Computed values

A (010) slab of monoclinic HfTiS4 (Pc, monoclinic) (12.4 Å film) was studied in r2SCAN, where its avg. NN distance rNN equals 2.389 Å, its separation of the film's two opposite outermost atomic planes equals 12.15 Å and its minimum atomic pair distance r_min equals 2.297 Å.